Computed values

Calculations on the band of the C-H stretch of CH2 bonded to two C (the lower in wavenumber of 2 such; one mode per cell) at the reacting site after the step Ru(chd)(CO)3 → Ru(chd)(CO)2* + CO (chd = 1,3-cyclohexadiene) on hydroxylated alpha-Al₂O₃ (0001) carrying 15.3 × 10¹⁴ bridging OH/cm² (supercell cross-section 1.4 nm²) with rev-vdW-DF2 (remark: not checked against measurements; the product may have lower forms) yield an IR band intensity per simulation cell (electric field along the surface normal) of 2.1 km/mol.
With DFT (PBEsol), we obtain for the band of the symmetric Ge-Si stretch of SiH2 bonded to two Ge (one mode per cell) at the reacting site before the step SiH2* → SiH* + H* (bridging neighbouring atoms of two dimers in one row (Ge and Ge)) on otherwise clean Si(001)-(2×1) surface (supercell cross-section 2.4 nm²) (remark: not checked against measurements; less sure, as it couples to atoms that were held) an IR band intensity per simulation cell (electric field along the surface normal) of 0.2 km/mol.
With DFT (PBEsol), we obtain for the band of the O-H stretch of OH bonded to Hf and Si (one mode per cell) at the reacting site after the step O-HfCl3* + MeNH2 → O-HfCl2(NHMe)* + HCl (earlier: HfCl4 binds at O-H and loses Cl as HCl) on hydroxylated α-cristobalite SiO₂(101) (single silanols, 4.9 OH/nm²) (supercell cross-section 1.6 nm²) (remark: not checked against measurements; another conformer than in r2SCAN+rVV10; the product may have lower forms; rough, from few k-points) an IR intensity per cell summed over both in-plane directions of 180 km/mol.
Calculations on the band of the C-C stretch of CH bonded to two C and Hf (the lower in wavenumber of 2 such; one mode per cell) at the reacting site after the step N-H* + HfCp(NMe2)3 → N-Hf(C5H5)(NMe2)2* + HNMe2 on β-Si₃N₄(0001) with surface densities of 6.0 nm⁻² for NH₂ and 6.0 nm⁻² for NH (supercell cross-section 1.5 nm²) with rev-vdW-DF2 (remark: not checked against measurements; the product may have lower forms) yield an IR band intensity per simulation cell (electric field along the surface normal) of 0.1 km/mol.
With DFT (PBEsol), we obtain for the band of the umbrella of CH3 bonded to S (one mode per cell) at the reacting site after the step OH* + MeSO3H → O3SMe* + H2O on hydroxylated monoclinic HfO2(-111), with 2.3 terminal OH and 2.3 bridging OH per nm² (1.3 nm² cell) (remark: not checked against measurements; the product may have lower forms) an IR band intensity per simulation cell (electric field along the surface normal) of 16 km/mol.
With DFT (PBEsol), we obtain for the band of the O-H stretch of weakly hydrogen-bonded OH bonded to Mo and Si (2 modes per cell) at the reacting site after the step O-H* + MoO2Cl2 → O-MoO2Cl* + HCl on 4H-SiC(0001), with one OH on each top Si atom (1.0 nm² cell) (remark: not checked against measurements; an idealized termination; the product may have lower forms) an IR band intensity per simulation cell (electric field along the surface normal) of 11 km/mol.
Calculations on the band of the antisymmetric C-H stretch of CH3 bonded to Pt (4 modes per cell) at the reacting site after the step Pt(MeCp)Me3 → Pt(MeCp)Me2* + Me* on clean Ir(111) (supercell cross-section 1.0 nm²) with r²SCAN+rVV10 (remark: not checked against measurements; other bonds also changed, which the equation doesn't show; the product may have lower forms) yield an IR band intensity per simulation cell (electric field along the surface normal) of 20 km/mol.
Calculations on the band of the Zn-O stretch of O bonded to Ga and Zn (mixed with the Ga-O stretch of O bonded to Ga and Zn; one mode per cell) at the reacting site after the step O-H* + O-ZnEt* → (O)2Zn* + C2H6 (earlier: ZnEt2 binds at O-H and loses Et as C2H6) on amorphous InGaZnO4 with 6.9 OH per nm² (1.2 nm² cell) with DFT (PBEsol) (remark: not checked against measurements; one small patch, and a learned potential made the glass; the product may have lower forms) yield an IR band intensity per simulation cell (electric field along the surface normal) of 1.9 km/mol.
Calculations on the band of the skeletal bend at C bonded to O, Ru and W (mixed with the skeletal bend at W bonded to four C and four Ru; the lower in wavenumber of 2 such; one mode per cell) at the reacting site after the step W(CO)5* → W(CO)4* + CO* (earlier: W(CO)6 dissociates at its bond to CO) on clean Ru(0001) (supercell cross-section 1.0 nm²) with DFT (PBEsol) (remark: not checked against measurements; the product may have lower forms) yield an IR band intensity per simulation cell (electric field along the surface normal) of 0.0 km/mol.
Calculations on the band of the scissor of SiH2 bonded to C and Ge (one mode per cell) at the reacting site after the step SiH3CH3(g) → SiH2CH3* + H* (at the two atoms of one dimer (bare Ge and bare Ge)) on clean Ge(001)-(2×1) surface (supercell cross-section 2.6 nm²) with DFT (PBEsol) (remark: not checked against measurements; the product may have lower forms) yield an IR band intensity per simulation cell (electric field along the surface normal) of 2.1 km/mol.
Calculations on the band of the C-H stretch of CH3 bonded to Mo and Si (the higher in wavenumber of 2 such; 2 modes per cell) at the reacting site before the step Cl* + SiMe3* → SiMe3Cl (earlier: SiMe3Cl dissociates at its bond to Cl) on bare Mo(110) (1.1 nm² cell) with rev-vdW-DF2 (remark: not checked against measurements) yield an IR band intensity per simulation cell (electric field along the surface normal) of 6.0 km/mol.
With DFT (PBEsol), we obtain for the band of the Si-S stretch of SH bonded to Si and Zn (one mode per cell) at the reacting site after the step S-H* + SiMe3(NMe2) → S-SiMe3* + HNMe2 on zinc-blende ZnS(110), with one H2S for each top Zn, a third of them split into SH and H (1.2 nm² cell) (remark: not checked against measurements; the product may have lower forms; rough, from few k-points) an IR intensity per cell summed over both in-plane directions of 0.4 km/mol.
Calculations on the band of the Al-N stretch of NH bonded to Al and Hf (one mode per cell) at the reacting site after the step N-H* + Hf(NMe2)4 → N-Hf(NMe2)3* + HNMe2 on AlN(10-10), with one NH2 on each top Al and one H on each top N (0.9 nm² cell) with DFT (PBEsol) (remark: not checked against measurements; the product may have lower forms) yield an IR band intensity per simulation cell (electric field along the surface normal) of 3.3 km/mol.